DFT results

Task: estimate the PBEsol result for PbCdSn2Se4 in C2/m.
Answer: Debye temperature from elastic wave velocities 207.1 K

Task: estimate the PBEsol result for Ba$_2$HfSe$_4$ in I4/mmm, No. 139.
Answer: Debye temperature from elastic wave velocities 220.3 K

Q: What does PET-OMat-S (machine-learned potential) give for GaAl$_2$P$_2$Sb in Imm2, No. 44?
A: The Debye temperature from elastic wave velocities is 370.4 K.

Q: What does PBEsol give for LiBaAs in P63/mmc?
A: The Debye temperature from elastic wave velocities is 277.5 K.